Simulation summary

WC gives tetragonal lithium telluride (P4/nmm) a calculated minimum direct band gap of 2.367 eV.
DFT (PBEsol) predicts that orthorhombic aluminum niobate (Pnc2) (+0.8% strain applied along the [100] axis) has a calculated energy gap of 3.12 eV.